Computed values

r2SCAN with HSE06 band edges predicts that As on N's site in ScAl7N8 (Cm) (an ordered alloy, on the 2a site with 4 Al neighbours at a mean 1.94 Å, in the growth that favours it most, with chemical potentials relative to the elements of 0 eV for As and -1.17 eV for N) (remark: not converged with the cell's size; the host itself is unstable; the chemical potentials are unsure; not checked against measurements) has a formation energy in the -1 charge state with the Fermi level at the valence band maximum of 8.49 eV. r2SCAN+rVV10//rev-vdW-DF2 gives the reaction cyclo[C(CH2CH3)(SiH)CHCHCHCH]* → cyclo[C(CH2CH3)(Si)CHCHCHCH]* + H* on Ni/Si-terminated NiSi(111) (remark: the same calculation in rev-vdW-DF2 missed its lab check; the surface itself rearranges) a transition-state energy relative to the adsorbed reactant of 0.68 eV. HSE06 on r2SCAN geometries gives a Ga atom (neighbours O at 1.82, 1.82 and 1.91 Å; nearest metal Ga at 3.13 Å; 1.73 Å from the defect) with the most spin in its sphere at an O vacancy (charge +1; the missing O was bonded to 3 Ga; nearest metals Ga at 1.7 Å, Ga at 2.0 Å, Ga at 2.1 Å, Ga at 2.8 Å and Ga at 3.4 Å) in amorphous mixed oxide of indium, gallium and zinc in the atomic proportions 1:4:1 (remark: a learned potential made the glass; this form is never the stable one in HSE06) an integrated s spin density within the atom's PAW sphere of 0.108 electrons, a n_p↑ − n_p↓ within the atomic PAW sphere of 0.120 electrons and a net spin of d character in the atom's projector augmented-wave sphere of 0.008 electrons. DFT-HSE06 gives titanium replacing aluminum (Ti_Al) in aluminium arsenide (charge state +1) a d(Ti–As) for the 4 closest As atoms of 2.47 Å and a radial force constant k_r between Ti and each of its 4 nearest As neighbours of 7.3 eV/Å². DFT (LDA) predicts that Ti-doped polar orthorhombic Hf₀.₅Zr₀.₅O₂ (Pca2₁) with Ti on 18.8% of cation sites (unstressed, disorder represented by a single Hf₁₃Zr₁₃Ti₆O₆₄ quasirandom cell) (remark: not checked against measurements; uncertain, as one strain is very soft) has a Hill bulk modulus, B_H of 202 GPa and a polycrystalline shear modulus in the Hill approximation of 107 GPa. r2SCAN on r2SCAN+rVV10 geometries gives intact adsorbed AlMe2(OiPr) on amorphous HfO₂ with 6.7 OH groups/nm² (adsorption density 0.84 nm⁻²) (remark: one small patch, and a learned potential made the glass) a change in the vacuum energy level from the adsorbate-free to the adsorbate-covered surface of 0.17 eV. DFT-HSE06 predicts that chromium replacing tantalum (Cr_Ta) in B-ditantalum pentoxide (remark: this method missed its lab check on levels) has a luminescence band width at 300 K for capture of an electron by the defect with charge -1 of 0.81 eV. HSE06 at r2SCAN's lattice gives aluminum in an interstitial position (Alᵢ) in elemental silicon (T_d configuration in charge state +1) an average Al–Si bond length (4 bonds of the defect Al, 64-site supercell, single k-point) of 2.479 Å. LC-ωPBE-D3(BJ)/SMD//B3LYP-D4 predicts that HF-mediated Si–N bond breaking with H₃O⁺ participation in the Si(OH)F₂-NHSiH₃ cluster model of SiN_x in aqueous media (3 extra explicit H2O, [preassociated etchant] = 1 M, associative mechanism) (remark: this method missed its lab check; the change with temperature is unreliable; ωB97M-V's Si-N barriers are far below those from measured etch rates) has a log10 of the Eyring rate constant per bond (s⁻¹) at 80 °C and 1 M preassociated etchant of 3.6. HSE06 at r2SCAN's lattice gives the carbon–hydrogen complex (C_As–Hᵢ) in gallium monoarsenide (charge 0, C3v symmetry, local vibrational mode: the 2nd highest of 4, a bend or wag of H across its bond to C, 2-fold degenerate) a harmonic mode frequency ω (64-site supercell, Brillouin zone sampled at one point) of 800 1/cm. PBEsol + Landauer transport predicts that S at the Σ3 (112)[1-10] symmetric tilt grain boundary in fcc Cu (substituting for Cu, 6.39 solute atoms per nm²) (remark: the same calculation in r2SCAN missed its lab check on pure metals' clean boundaries; may not be converged) has a RA_doped − RA_clean of 0.52 fΩ m², a resistance-area product of 0.624 fΩ m², an average electron reflection coefficient of 41.3 % and a G/A (Landauer) of 0.6620 ×10¹⁵ S/m². RPBE-D3//r2SCAN+rVV10 gives CF₃COOH on amorphous SiO₂ with 2.1 trimethylsiloxy (OSiMe3) and 2.1 OH groups per nm² (coverage 0.69 per nm², reacted: C3H4O2F3 (with CH3 from the surface, on Si)) (remark: not checked against measurements; one small patch, and a learned potential made the glass; the surface is metastable, as it has a lower form; other products may be lower) a reactive adsorption energy E_ads vs. gas-phase adsorbate (more negative = stronger binding) of -1.23 eV.